Simulation summary

Formula; Space group; System; Functional; Remark; Result; lab value
Cu2InPSe4; I-42m; -; r²SCAN; -; formation enthalpy -0.2 eV atom⁻¹; -
AgNiRu2; P4mm; -; GGA-PBEsol; -; formation enthalpy 0.2 eV atom⁻¹; -
Al2PtYZn; I4mm; -; GGA-PBEsol; -; room-temperature resistivity 20 μΩ cm; -
BaCaZn2Sn2; P-3m1; -; GGA-PBEsol; -; formation enthalpy -0.6 eV atom⁻¹; -
CdPb4SSe4; I-4m2; at the lattice parameters of CdHg4SSe4; r²SCAN; without LO-TO splitting; highest phonon wavenumber at q = 0 (without LO–TO splitting) 279 cm⁻¹; -
PdSnBi2; Cmmm; -; r²SCAN; without LO-TO splitting; highest phonon wavenumber at q = 0 (without LO–TO splitting) 160 cm⁻¹; -
S2SnSr; Cm; -; PET-MAD-S 1.6 (machine-learned potential); -; average volume per atom 27 Å3/atom; -
CuRu2W; Fm-3m; -; HSE06; -; "electronic density of states near the Fermi level (within about 0.2 eV) 0.744 states/eV per atom; average vF 3.976 10⁵ m/s"; -
BiI6Rh; C2; -2.25% strain applied along the [100] axis; LDA; -; calculated VBM–CBM gap 1.0 eV; -
L12 NbRu3; -; +2% strain applied along the [001] axis; GGA-PBEsol; -; calculated VBM–CBM gap 0.0 eV; unstrained NbRu3 (phase not stated): band gap 0 eV (a metal, no gap)
strontium molybdate; P4/nbm; -; HSE06; -; calculated VBM–CBM gap 4.6 eV; -
CoNi3Zr8; P422; -; PET-OMat-S (machine-learned potential); -; "aggregate shear-wave velocity VS 1.696 km s⁻¹; Debye temperature derived from elastic moduli 216.7 K"; -